Calculated properties

ordered Sc<sub>0.5</sub>In<sub>0.5</sub>N (#123), P = 12 GPa; GGA-PBEsol; ΔV/V<sub>0</sub> -5.310 %
hexagonal ReB<sub>2</sub>, P = 8 GPa; GGA-PBEsol; ΔV/V<sub>0</sub> -2.164 %
wurtzite ZnTe (#186), P = 6 GPa; GGA-PBEsol; ΔV/V<sub>0</sub> -9.155 %
hexagonal InGaO<sub>3</sub> (#194), P = 6 GPa; GGA-PBEsol; ΔV/V<sub>0</sub> -2.958 %
cristobalite-type BAsO4 (I-4), at 2.5 GPa; GGA-PBEsol; ΔV/V<sub>0</sub> -4.492 %
NaInSe<sub>2</sub> (#166), P = 1 GPa; GGA-PBEsol; ΔV/V<sub>0</sub> -2.271 %
D022 VAl<sub>3</sub> (#139), P = 3 GPa; r²SCAN; ΔV/V<sub>0</sub> -2.151 %
Ca2N (R-3m), at 3 GPa; GGA-PBEsol; ΔV/V<sub>0</sub> -7.252 %
hcp Sc (#194), P = 6 GPa; GGA-PBEsol; ΔV/V<sub>0</sub> -8.635 %
rutile ZnF2 (P42/mnm), at 9 GPa; GGA-PBEsol; ΔV/V<sub>0</sub> -6.615 %
2H-CuInO<sub>2</sub>, P = 8 GPa; GGA-PBEsol; ΔV/V<sub>0</sub> -5.500 %
Zr2N2S (P-3m1), at 2 GPa; GGA-PBEsol; ΔV/V<sub>0</sub> -1.142 %
O3-NaScO<sub>2</sub>, P = 4 GPa; GGA-PBEsol; ΔV/V<sub>0</sub> -3.372 %
kotulskite (PdTe) (#194), P = 3 GPa; GGA-PBEsol; ΔV/V<sub>0</sub> -2.399 %
wurtzite CdTe (#186), P = 3 GPa; r²SCAN; ΔV/V<sub>0</sub> -6.194 %
hcp Ru, P = 9 GPa; GGA-PBEsol; ΔV/V<sub>0</sub> -2.400 %
β-PbO<sub>2</sub> (#136), P = 6 GPa; r²SCAN; ΔV/V<sub>0</sub> -3.910 %
rutile-type RhO<sub>2</sub>, P = 6 GPa; GGA-PBEsol; ΔV/V<sub>0</sub> -2.143 %
D022 TiAl<sub>3</sub> (#139), P = 1.5 GPa; GGA-PBEsol; ΔV/V<sub>0</sub> -1.300 %
MoP (#187), P = 2 GPa; GGA-PBEsol; ΔV/V<sub>0</sub> -0.839 %
AlB2-type VB2 (P6/mmm), at 5 GPa; GGA-PBEsol; ΔV/V<sub>0</sub> -1.620 %
Ti2CGe MAX phase (P63/mmc), at 9 GPa; GGA-PBEsol; ΔV/V<sub>0</sub> -4.718 %
layered LiNbO<sub>2</sub>, P = 16 GPa; GGA-PBEsol; ΔV/V<sub>0</sub> -8.111 %